DFT results

formula, case, functional, remark, CBM depth below vacuum [eV]
WSeTe, "two-dimensional (2D) nanosheet, -2.4% biaxial strain in its plane", r²SCAN+rVV10, -, 3.46
Ga6TeSe2S3, "two-dimensional (2D) nanosheet, +1.6% uniaxial strain along a shortest lattice vector, other dimensions held", HSE06@PBE, doubtful, 3.98
InS, "two-dimensional (2D) nanosheet, +1.5% biaxial strain in its plane", PBE0@PBE, -, 4.00
SnSb2Te4, sheet, rSCAN, -, 4.14
Li3AlGa2S6, sheet, PBE, -, 4.20
AsP, "two-dimensional (2D) nanosheet, +0.75% biaxial strain in its plane", PBE+D3, -, 3.86
In3SbSe6, two-dimensional (2D) nanosheet, LDA, doubtful, 5.72
WSSe, "two-dimensional (2D) nanosheet, +4% uniaxial strain along a shortest lattice vector, other dimensions held", HSE06@PBE, -, 3.75
PbSe, two-dimensional (2D) nanosheet, r²SCAN, -, 2.93
SnO2, two-dimensional (2D) nanosheet, PBE, -, 5.75
HfSSe, sheet, BLYP+SOC, -, 4.74
SnGeSeTe, "two-dimensional (2D) nanosheet, -0.8% uniaxial strain along a shortest lattice vector", rev-vdW-DF2, doubtful, 3.55
GeBiSbS4, "sheet, +1% biaxial strain in its plane", PBEsol, doubtful, 5.23
Pb3Ge5S3Se5, two-dimensional (2D) nanosheet, HSEsol, doubtful, 4.25
MoSeTe, "two-dimensional (2D) nanosheet, +1% biaxial strain in its plane", r²SCAN, doubtful, 4.35
WMoSe4, sheet, r²SCAN, -, 3.74
ordered WSe1.5Te0.5, two-dimensional (2D) nanosheet, HSE06, doubtful, 3.23
ZrS2, two-dimensional (2D) nanosheet, revPBE, -, 5.17
BSb, sheet, PBEsol, -, 4.24
BiPS3, two-dimensional (2D) nanosheet, PBE, -, 5.29
ScBiSb2Te6, "two-dimensional (2D) nanosheet, +1% biaxial strain in its plane", HSE06, doubtful, 3.95
HfS2, "sheet, +1.5% biaxial strain in its plane", r²SCAN, -, 4.98
SnZnSe2, two-dimensional (2D) nanosheet, LDA, doubtful, 4.02
ordered Sb2Se1.5Te1.5, "two-dimensional (2D) nanosheet, +1.5% uniaxial strain along a shortest lattice vector", PBE, -, 4.74